Cd2Lu (P6/mmm, no. 191) (wavelength: 830, thickness: 10) was studied in r²SCAN+rVV10, where its minimum plasma energy over polarizations equals 5.40 eV, its R(830 nm) equals 63 %, its −ε′/ε″ (830 nm) equals 0.41, its L* equals 78, its colour coordinate a* equals 7 and its CIELAB yellow-blue coordinate b* equals 9.
KLiO2Zn (Pnma, no. 62) (temperature: 300) was studied in Boltzmann equation in r²SCAN, where its orientation-averaged phonon thermal conductivity at 300 K from r²SCAN Boltzmann transport calculations equals 2.48 W/(m·K), its minimum principal component of κ_ph(300 K) from the BTE at the r²SCAN level equals 1.20 W/(m·K), its κ_L,max/κ_L,min at 300 K (r2SCAN, BTE) equals 3.37, its mean relative phonon linewidth at 300 K (r2SCAN) equals 3.9 % and its relative coherence contribution to the lattice thermal conductivity at 300 K (r2SCAN) equals 17 %.